Calculated properties

- ZrPtS4 [P2/m], +1% uniaxial strain along [010]: PBE+D3(BJ) longest S bond length in the first coordination shell 2.560 angstrom, average transverse strain -0.302 %
- Cd4MnS5 [R3m], -3% biaxial strain in the (0001) plane, other dimensions held: LDA (remark: doubtful) longest S bond length in the first coordination shell 2.453 angstrom
- Rb<sub>2</sub>GeS<sub>3</sub> [C2/m], -0.5% biaxial strain in the (100) plane: PBE longest S bond length in the first coordination shell 2.321 angstrom, ε<sub>⊥</sub> (normal to the (100) plane) 0.243 %
- LaCuS<sub>2</sub> [P2<sub>1</sub>/c], at 4 GPa: PBEsol longest S bond length in the first coordination shell 2.462 angstrom, (V − V<sub>0</sub>)/V<sub>0</sub> -4.645 %
- SnSSe [Cm], -1% biaxial strain in the (001) plane: r²SCAN+D3(BJ) longest S bond length in the first coordination shell 2.610 angstrom, ε<sub>⊥</sub> (normal to the (001) plane) 0.649 %
- ordered SnS<sub>0.5</sub>Te<sub>0.25</sub>Se<sub>0.25</sub> [Pm], +2.4% biaxial strain in the (001) plane: rVV10 longest S bond length in the first coordination shell 2.742 angstrom, ε<sub>⊥</sub> (normal to the (001) plane) -1.722 %
- MoReS4 [C2/m], +1% uniaxial strain along [001]: r²SCAN+D3(BJ) longest S bond length in the first coordination shell 2.458 angstrom, average transverse strain -0.204 %
- Ce<sub>2</sub>SnS<sub>5</sub> [Pbam], +1% biaxial strain in the (100) plane: LDA longest S bond length in the first coordination shell 2.777 angstrom, ε<sub>⊥</sub> (normal to the (100) plane) -0.786 %
- ordered MoS<sub>0.5</sub>Se<sub>1.5</sub> [Imm2], +1% biaxial strain in the (010) plane: r²SCAN+D3(BJ) longest S bond length in the first coordination shell 2.424 angstrom
- bismuth disulfide [C2/m], +1.6% uniaxial strain along [100]: PBEsol longest S bond length in the first coordination shell 2.824 angstrom, average transverse strain -0.554 %
- LiCuS<sub>2</sub> [Pnnm], -3% biaxial strain in the (010) plane: PBEsol longest S bond length in the first coordination shell 2.208 angstrom, ε<sub>⊥</sub> (normal to the (010) plane) 3.037 %
- Zn7SSe6 [Imm2], +1.2% uniaxial strain along [100]: PBEsol longest S bond length in the first coordination shell 2.369 angstrom, average transverse strain -0.359 %
- ordered MoS<sub>0.25</sub>Se<sub>0.25</sub>Te<sub>1.5</sub> [Pm], +0.75% uniaxial strain along [010]: rev-vdW-DF2 longest S bond length in the first coordination shell 2.446 angstrom, average transverse strain -0.159 %
- ordered Hf<sub>0.25</sub>Zr<sub>0.25</sub>Ti<sub>0.5</sub>S<sub>2</sub> [Cmm2], +1% biaxial strain in the (001) plane: PBE longest S bond length in the first coordination shell 2.624 angstrom, ε<sub>⊥</sub> (normal to the (001) plane) -0.748 %
- Sb2SSeI2 [Pmn21], -2.4% uniaxial strain along [010]: PBE+D3(BJ) longest S bond length in the first coordination shell 2.693 angstrom, average transverse strain 0.609 %
- Sn<sub>3</sub>S<sub>2</sub>Se [Immm], -3% biaxial strain in the (100) plane: PBEsol longest S bond length in the first coordination shell 2.873 angstrom, ε<sub>⊥</sub> (normal to the (100) plane) 2.500 %
- NbW<sub>2</sub>MoS<sub>8</sub> [Pmm2], +1% biaxial strain in the (010) plane: r²SCAN+D3(BJ) longest S bond length in the first coordination shell 2.457 angstrom, ε<sub>⊥</sub> (normal to the (010) plane) -0.312 %
- GeSb<sub>2</sub>S<sub>2</sub>Te<sub>2</sub> [Cm], at 1 GPa: r²SCAN longest S bond length in the first coordination shell 3.127 angstrom, (V − V<sub>0</sub>)/V<sub>0</sub> -4.755 %
- CuZnS<sub>2</sub> [Pmc2<sub>1</sub>], -2.25% uniaxial strain along [100]: PBE longest S bond length in the first coordination shell 2.351 angstrom, average transverse strain 0.767 %
- PbSnSSe [Pmm2], -1.5% biaxial strain in the (001) plane: PBE longest S bond length in the first coordination shell 3.404 angstrom, ε<sub>⊥</sub> (normal to the (001) plane) 1.373 %
- ordered MoS<sub>1.5</sub>Se<sub>0.5</sub> [C2/m], +1.6% biaxial strain in the (100) plane: PBE+D3(BJ) longest S bond length in the first coordination shell 2.416 angstrom, ε<sub>⊥</sub> (normal to the (100) plane) -0.578 %
- WMoS4 [Pmma]: PBE+D3(BJ) longest S bond length in the first coordination shell 2.407 angstrom
- AgS [C2/c], -0.8% biaxial strain in the (001) plane: PBEsol longest S bond length in the first coordination shell 2.514 angstrom, ε<sub>⊥</sub> (normal to the (001) plane) 0.948 %
- wittichenite (Cu<sub>3</sub>BiS<sub>3</sub>), -3.6% biaxial strain in the (100) plane: PBE longest S bond length in the first coordination shell 2.619 angstrom, ε<sub>⊥</sub> (normal to the (100) plane) 3.577 %